Hf2TiO6 (space group Immm, No. 71)
functional: GGA-PBE
volume: 10.4 Å^3/atom